First-principles data

| compound | space group | system | functional | result | lab value |
|---|---|---|---|---|---|
| MnGaSi | P4mm | - | r²SCAN | average volume per atom 14.0 A^3/atom | - |
| VMnC (vanadium manganese carbide) | Pna2$_{1}$ | - | r²SCAN | incompressibility 167 GPa | - |
| Mg2GaPN4 | Pmn21 | - | r²SCAN+rVV10 | total magnetic moment per atom 0.00 μB per atom | - |
| silver indium sulfide | R-3m | - | HSE06 | theoretical minimum vertical gap between the valence and conduction bands 0.91 eV | AgInS2 (chalcopyrite, I-42d): band gap 1.9 eV (direct, at unspecified low temperature, electroreflectance) |
| NiZrSe$_{5}$ (nickel zirconium selenide) | Pnma | - | r²SCAN+rVV10 | total magnetic moment per atom 0.00 μB per atom | - |
| inverse spinel nickel aluminate | P4$_{1}$22 | - | PBEsol | theoretical density 4.53 g/cm³; formation energy with respect to competing phases 83 meV/atom | NiAl2O4 (cubic, Fd-3m): density 4.45 g/cm³ (theoretical density) |
| LaAl$_{3}$Te$_{6}$ (lanthanum aluminum telluride) | C2/c | - | r²SCAN+rVV10 | ΔE$_{f}$ -0.86 eV atom⁻¹ | - |
| VOSe | Pnma | - | r²SCAN+rVV10 | total magnetic moment per atom 0.50 μB per atom | - |
| Al1 B24 Ga5 Mo12 Ta6 | P-62m | - | r²SCAN | elastic shear modulus 157.9 GPa; elastic modulus 390 GPa | - |
| Cu$_{4}$WO$_{5}$ (copper tungsten oxide) | I4 | - | r²SCAN | theoretical density 6.61 g/cm³; formation energy with respect to competing phases 45 meV/atom; cohesion energy 4.96 eV atom⁻¹ | - |
| ScW$_{2}$CoB$_{3}$ (scandium tungsten cobalt boride) | Cmcm | (130) slab | r²SCAN | electron work function 4.36 eV | - |
| B2 Ba1 Ge1 O6 | R-3c | - | r²SCAN+rVV10 | theoretical density 4.70 g/cm³; formation energy with respect to competing phases 27 meV/atom; cohesion energy 6.23 eV atom⁻¹ | - |